DFT results

Ge3Bi11SeTe21 (P31m); HSE06 hybrid DFT; theoretical gap between filled and empty levels: 0.334 eV; largest spin moment on one atom: 0.159 μB
tetragonal titanium zinc antimonide (Ti<sub>2</sub>ZnSb<sub>3</sub>) (No. 115), Au-for-Zn substitution (Au<sub>Zn</sub>), 1/4 substitution; DFT (PBEsol); density of states within about 0.4 eV of the Fermi level: 0.657 states/eV per atom
monoclinic Al<sub>5</sub>Ga<sub>3</sub>P<sub>6</sub>As<sub>2</sub> (No. 6), neutral As-on-P antisite defect (As<sub>P</sub>) (site 1 of 6), pure-element reservoirs, 32-atom supercell; mBEEF (remark: doubtful: it includes the strain energy of another functional's geometry); formation energy: 0.21 eV
trigonal lithium manganese iridium oxide (LiMnIrO<sub>6</sub>) (No. 149); r2SCAN meta-GGA (remark: doubtful); lattice constant a: 4.974 Å; lattice constant c: 4.461 Å; density: 6.081 g/cm³; mean distance to the nearest neighbour: 1.910 Å; shortest distance between two atoms: 1.873 Å
orthorhombic zirconium nickel silicide (ZrNiSi) (No. 44), (100) facet, 9.8 Å thin film; DFT-LDA (remark: doubtful: it includes the strain energy of another functional's geometry); surface energy: 2.55 J/m2
rhombohedral indium gallium phosphide (InGa<sub>4</sub>P<sub>5</sub>) (No. 160), (11-20) facet, 7.8 Å thin film; DFT-LDA (remark: doubtful: it includes the strain energy of another functional's geometry); surface energy: 0.89 J/m2
HfMnPd14 (P4/mmm), neutral Hf-on-Pd antisite (site 2 of 5), 32-atom cell; r2SCAN meta-GGA (remark: doubtful: the average over energy may be far from the value at the Fermi level itself, and can even change the other way); density of states within about 0.4 eV of the Fermi level: 0.817 states/eV per atom
orthorhombic Ba<sub>2</sub>SrPd intermetallic (No. 71), (010) facet, 6.1 Å thin film; HSE06 hybrid DFT; work function: 2.25 eV
FrPbBi (Imm2), (100) surface, 10.3 Å film; r2SCAN meta-GGA; theoretical smallest direct gap: 0.964 eV
Sr5LuO12 (Cm), close pair; HISS (remark: doubtful: it includes the strain energy of another functional's geometry); interaction energy of the pair (negative for attraction): -0.607 eV
trigonal Cd<sub>7</sub>MgSSe<sub>7</sub> (No. 156), Al-for-Cd substitution (Al<sub>Cd</sub>) (site 6 of 7), 1/21 substitution; PET-OMat-S (machine-learned potential); substitution energy: -0.06 eV
monoclinic LaSbP<sub>2</sub> (No. 8), Sr-for-La substitution (Sr<sub>La</sub>), 1/9 substitution; r²SCAN+rVV10; substitution energy: 1.49 eV
UFe2Si2 (I4/mmm), Mn substituting for Fe, 1 in 10; DFT-LDA (remark: doubtful: it includes the strain energy of another functional's geometry); substitution energy: 0.53 eV
tetragonal TaCo<sub>4</sub>Al<sub>5</sub> intermetallic (No. 123), (110) facet, 6.0 Å thin film; vdW-DF-cx; density of states within about 0.2 eV of the Fermi level: 0.901 states/eV per atom
Al (Fm-3m), (001) surface, 8.0 Å film; r2SCAN meta-GGA; surface energy: 1.09 J/m2; vs experiment: Al (Fm-3m): mean surface energy = 0.98 J/m² (crystal-vapor)
tetragonal SrCsCl<sub>3</sub>, I-for-Cl substitution (I<sub>Cl</sub>) (2-fold site), 1/18 substitution; r²SCAN+rVV10; substitution energy: 1.03 eV
tetragonal Au<sub>2</sub>AgIn<sub>2</sub>Sn intermetallic (No. 115), Zn-for-Au substitution (Zn<sub>Au</sub>), 1/8 substitution; OFR2; density of states within about 0.4 eV of the Fermi level: 0.354 states/eV per atom
cubic FeAl<sub>2</sub> intermetallic (No. 227), Sn-for-Al substitution (Sn<sub>Al</sub>) (14-fold site), 1/16 substitution; HISS; density of states within about 0.4 eV of the Fermi level: 0.232 states/eV per atom; spin polarisation near the Fermi level: 36.86 %; net spin moment of the cell: 15.07 μB; largest spin moment on one atom: 2.392 μB
cubic RhAg<sub>7</sub> intermetallic (No. 225); SOGGA; density of states within about 0.4 eV of the Fermi level: 0.447 states/eV per atom; shear modulus (Hill average): 39.63 GPa; Young's modulus (Hill average): 108.7 GPa; elastic constant C11: 167.9 GPa; elastic constant C12: 127.6 GPa; elastic constant C44: 62.15 GPa
tetragonal AgCuGa<sub>4</sub> intermetallic (No. 123), (101) facet, 13.7 Å thin film; HSE06 hybrid DFT; theoretical band gap: 0.00 eV
tetragonal silver tin antimonide (AgSn<sub>4</sub>Sb<sub>5</sub>) (No. 139); DFT (PBEsol); density of states within about 0.4 eV of the Fermi level: 0.498 states/eV per atom
rhombohedral titanium hafnium molybdenum carbide (Ti<sub>2</sub>Hf<sub>2</sub>MoC<sub>5</sub>) (No. 166); r2SCAN meta-GGA; density of states within about 0.4 eV of the Fermi level: 0.224 states/eV per atom
hexagonal Fe<sub>2</sub>Co intermetallic (No. 187); MS0; density of states within about 0.4 eV of the Fermi level: 1.506 states/eV per atom
rhombohedral strontium nickel germanide (SrNi<sub>2</sub>Ge) (No. 166), (11-20) facet, 8.2 Å thin film; r2SCAN meta-GGA; mean distance to the nearest neighbour: 2.491 Å; distance between the film's outermost nuclei: 6.731 Å; shortest distance between two atoms: 2.321 Å